DFT results

PBEsol gives a CuNiSeTe(11-20) slab in R3m, no. 160 (d_slab = 3.7 Å) (remark: doubtful) an electronic density of states near the Fermi level (within about 0.2 eV) of 0.617 states/eV per atom.